Simulation summary

DFT-PBEsol predicts that monoclinic YCoF$_5$ (C2/c) has an energy of formation of -3.04 eV per atom.
DFT-HSE06 predicts that hexagonal CsGeSb (P6$_3$mc) has a computed band gap of 0.42 eV.
DFT-PBEsol predicts that Nb6Pt7 (R-3m) has a density of states within about 0.4 eV of the Fermi level of 0.854 states/eV per atom.
rVV10 gives triclinic C$_{18}$H$_{18}$Cl$_2$N$_2$O$_2$ (P$\bar{1}$) ((010) in-plane biaxial strain of -2%) an energy relative to the unstrained cell of 0.511 meV/atom and a mean in-plane stress, positive in tension of -0.437 GPa.
TM gives TaRhCoZn (F-43m) (+1.2% biaxial strain in the (110) plane) a density of states within about 0.2 eV of the Fermi level of 0.406 states/eV per atom, a mean Fermi velocity of 2.940 10⁵ m/s, a spin polarisation near the Fermi level of 91.43 % and a largest spin moment on one atom of 0.966 μB.
DFT-r2SCAN predicts that tetragonal Pd$_2$NiIn (P4/mmm) (at the lattice parameters of Pd$_2$AuIn) (remark: doubtful: the run may have ended in a false, metastable or unconverged electronic or spin state) has a shear modulus (Hill average) of 32.75 GPa, a Young's modulus (Hill average) of 85.99 GPa, an elastic constant C11 of 101.7 GPa, an elastic constant C12 of 49.40 GPa and an elastic constant C13 of 68.51 GPa.
mBEEF gives tetragonal Ta$_2$Nb$_3$ (I4/mmm) an energy of formation of 0.00 eV per atom.
DFT-PBEsol predicts that ZrCoNi (Cmcm) (on the lattice of TaCoNi) has a density of states within about 0.2 eV of the Fermi level of 0.787 states/eV per atom, a shear modulus (Hill average) of 70.38 GPa, a Young's modulus (Hill average) of 193.8 GPa, a Poisson's ratio (Hill average) of 0.377, a longitudinal speed of sound in a polycrystal of 6.226 km/s and a transverse speed of sound in a polycrystal of 2.771 km/s.
MACE-MPA-0 (machine-learned potential) gives orthorhombic Mn$_3$CdO$_4$ (Pmmm) (remark: not the ground state; without LO-TO splitting) a top optical phonon of 439 cm⁻¹.
DFT-HSE06 predicts that monoclinic Ag$_2$ZnSiSSe$_3$ (Cm) has a mean electron mass of 0.17 electron masses.
DFT-HSE06 predicts that cubic TiFePtZn (F$\bar{4}$3m) (remark: doubtful: it includes the strain energy of another functional's geometry) has an energy of formation of -0.38 eV per atom.
r2SCAN+D3(BJ) predicts that monoclinic TaNbS$_4$ (P2/m) has an energy of formation of -1.24 eV per atom.